| crystal | space group | method | permittivity at 633 nm (ε1) | permittivity at 633 nm (ε2) |
|---|---|---|---|---|
| BiAl2Y5 | I4/mcm | DFT (r2SCAN) | -1.8 | 14 |
| Y<sub>3</sub>Se<sub>2</sub>S | Immm | DFT (r2SCAN) | -6.4 | 3.6 |
| FeNbHf<sub>2</sub> | P4/mmm | DFT (r2SCAN) | -5.2 | 19 |
| Fe6CoRh | Cmmm | DFT (r2SCAN) | -0.08 | 22 |